DFT results

Within HSE06, NaZn3ScO5 (P3m1, No. 156) is found to have an E_f of -2.1 eV atom⁻¹.